Task: estimate the r2SCAN result for MgPt₂Zn₂ (P4/mbm).
Answer: ρλ product along the least favorable axis 17.4 ×10⁻¹⁶ Ω m²

Task: estimate the r2SCAN result for Mo3CrB4 (Amm2).
Answer: ρλ product along the least favorable axis 12.7 ×10⁻¹⁶ Ω m² and spin polarization P of the electric current -33 %